First-principles data

monoclinic AlZnMg<sub>2</sub> (P2<sub>1</sub>/m, No. 11), P21/m order with 100% unlike pairs
functional: r²SCAN-L
calculated band gap: 0.00 eV